DFT results

FeCo3Pt in P21/m, (010) surface, 5.4 Å film by r²SCAN -> density of states within about 0.2 eV of the Fermi level 0.757 states/eV per atom, spin polarisation near the Fermi level -70.36 %, largest spin moment on one atom 3.203 μB